We ran hybrid DFT (HSE06) on rhombohedral CdPtF$_{6}$ in #148 and found that its electronic permittivity is 2.64, its refractive index is 1.63, its birefringence is 0.035, its reflectance below the gap is 0.057 and its electronic polarisability is 9.32 Å³ per formula unit.